Calculated properties

* Nb$_{5}$Ti$_{3}$Ba$_{2}$O$_{12}$ (P4mm, No. 99): G0W0 from r²SCAN Fermi-level band narrowing in r2SCAN-based single-shot GW -8 %, G0W0 occupied bandwidth (r2SCAN starting point) 9.09 eV, G_0W_0(r²SCAN) QP spectral weight Z at the Fermi energy 0.64